Calculated properties

We ran DFT (r2SCAN) on copper diffusion along the Σ11 (332)[1-10] symmetric tilt grain boundary in face-centered cubic aluminum (remark: this method missed its lab check; may depend on the cell's width) and found that its activation energy difference relative to bulk diffusion, along the easiest direction is -0.73 eV and its Q_gb,min − Q_bulk + E_seg is -1.18 eV.
We ran DFT-PBEsol on grain-boundary diffusion of Cr along the (10-12)[1-210] symmetric tilt boundary of hcp Ru (remark: the same calculation in r2SCAN missed its lab check; may depend on the cell's width) and found that its activation energy difference relative to bulk diffusion, along the easiest direction is -1.30 eV and its Q_gb,min − Q_bulk + E_seg is -1.82 eV.